DFT results

| formula | symmetry | functional | computed band gap Eg [eV] |
|---|---|---|---|
| Ta5Mo | P4/mmm, tetragonal | HSE06 hybrid DFT | 0.00 |